{"formula": "wurtzite AlN", "sg": "P6₃mc", "case": "hafnium at the aluminum position, charge -1, spin 1, about Cs symmetry, nucleus: Al with 4 N at 1.84 to 1.91 Å, 5.25 Å from the atom with the most spin", "xc": "DD-PBE0 on HSE06 geometries", "remark": "the ground state is unsure", "e²qQ/h of ²⁷Al [MHz]": -3.28, "Voronoi atomic spin population ρ [electrons]": 0.020}
{"formula": "alpha-Al₂O₃", "case": "sodium at the aluminum position, charge +1, spin 3/2, about C3 symmetry, nucleus: Al with 6 O at 1.83 to 2.00 Å, 1.86 Å from the atom with the most spin, mean of 3 alike", "xc": "r²SCAN on HSE06 geometries", "remark": "the ground state is unsure; the sign means little, as η is near 1", "e²qQ/h of ²⁷Al [MHz]": -2.01}